First-principles data

## NpSi3 in P4/mmm, neutral Si vacancy (site 2 of 2), 32-atom cell
GGA-PBEsol results
average outward displacement of the defect's nearest neighbors: -0.025 Å
maximum displacement of a host atom from its unrelaxed position: 0.048 Å

## Ca5Ge3H in I4/mcm, neutral missing H atom, 36 atoms/cell
r²SCAN results
average outward displacement of the defect's nearest neighbors: 0.190 Å
maximum displacement of a host atom from its unrelaxed position: 0.193 Å

## BaH4O2Br2 in C2/c, neutral missing O atom, 36 atoms/cell
HSE results
average outward displacement of the defect's nearest neighbors: -0.490 Å
maximum displacement of a host atom from its unrelaxed position: 0.544 Å

## ordered In0.5Ga0.5P in P3m1, neutral missing In atom, 36 atoms/cell
r²SCAN results
average outward displacement of the defect's nearest neighbors: -0.269 Å
maximum displacement of a host atom from its unrelaxed position: 0.334 Å

## Al3CuNi2 in P21/m, neutral Cu-on-Ni antisite defect (site 1 of 2), 24 atoms/cell
r²SCAN results
average outward displacement of the defect's nearest neighbors: 0.032 Å
maximum displacement of a host atom from its unrelaxed position: 0.036 Å

## AlMnYS4 in Imma, neutral missing Al atom, 28 atoms/cell
GGA-PBEsol results
remark: not the ground state
average outward displacement of the defect's nearest neighbors: 0.171 Å
maximum displacement of a host atom from its unrelaxed position: 0.241 Å

## VNaRb2F6 in Fm-3m, neutral missing Rb atom, 30 atoms/cell
GGA-PBEsol results
average outward displacement of the defect's nearest neighbors: 0.063 Å
maximum displacement of a host atom from its unrelaxed position: 0.123 Å

## Sc2MoO6 in P42/mnm, neutral Sc-on-Mo antisite, 36-atom cell
r²SCAN results
average outward displacement of the defect's nearest neighbors: 0.144 Å
maximum displacement of a host atom from its unrelaxed position: 0.171 Å

## InGa4As2Sb3 in Cm, neutral Ga-on-As antisite, 30-atom cell
GGA-PBEsol results
average outward displacement of the defect's nearest neighbors: -0.041 Å
maximum displacement of a host atom from its unrelaxed position: 0.153 Å

## Cr2Tl2BaO8 in R-3m, neutral missing Cr atom, 26 atoms/cell
r²SCAN results
average outward displacement of the defect's nearest neighbors: -0.564 Å
maximum displacement of a host atom from its unrelaxed position: 1.491 Å

## Sn3AgAu4Sr2 in P-4m2, neutral missing Sr atom, 30 atoms/cell
r²SCAN results
average outward displacement of the defect's nearest neighbors: -0.005 Å
maximum displacement of a host atom from its unrelaxed position: 0.285 Å

## Sn3Ca5H in Fmmm, neutral missing Ca atom (4-fold site), 36 atoms/cell
r²SCAN results
average outward displacement of the defect's nearest neighbors: -0.045 Å
maximum displacement of a host atom from its unrelaxed position: 0.195 Å

## elpasolite BiNaCs2F6, neutral missing Cs atom, 30 atoms/cell
r²SCAN results
average outward displacement of the defect's nearest neighbors: 0.081 Å
maximum displacement of a host atom from its unrelaxed position: 0.134 Å

## CoRb3H6 in Fm-3m, neutral missing Rb atom (12-fold site), 40 atoms/cell
GGA-PBEsol results
average outward displacement of the defect's nearest neighbors: 0.138 Å
maximum displacement of a host atom from its unrelaxed position: 0.320 Å

## Ga10NiCe2 in I4/mmm, neutral missing Ga atom (site 2 of 4), 26 atoms/cell
GGA-PBEsol results
average outward displacement of the defect's nearest neighbors: -0.381 Å
maximum displacement of a host atom from its unrelaxed position: 0.651 Å

## ZnCd3S2Te2 in Pm, neutral missing Zn atom, 32 atoms/cell
r²SCAN results
remark: doubtful: the result may have an error that comes from the set-up or the analysis
average outward displacement of the defect's nearest neighbors: -0.041 Å